pristine Cu(111) compared to a-SiO2 with a surface OH density of 4.1 per nm², initial uptake of Co(CO)3(NO) with no inhibitor, under 10 Pa of precursor
functional: transition-state theory on optB88-vdW//r²SCAN+rVV10 (no better than guessing on published processes)
remark: r2SCAN+rVV10 missed its lab check on sticking probabilities; first steps on ideal surfaces, not a film's selectivity; one patch of a glass that a learned potential made; the limits are for a further step that takes 1 s or no time; the slab has a lower form; this approach missed its lab check on selectivity
minimum log10 ratio of the uptake rate on Cu(111) to that on SiO2 at 150 °C: 7.3
minimum log10 ratio of the uptake rate on Cu(111) to that on SiO2 at 250 °C: 3.3
minimum log10 ratio of the uptake rate on Cu(111) to that on SiO2 at 350 °C: 0.5
upper bound of log_10(r_Cu(111)/r_SiO2), r = uptake rate, at 150 °C: 10.7
upper bound of log_10(r_Cu(111)/r_SiO2), r = uptake rate, at 250 °C: 8.8
upper bound of log_10(r_Cu(111)/r_SiO2), r = uptake rate, at 350 °C: 7.2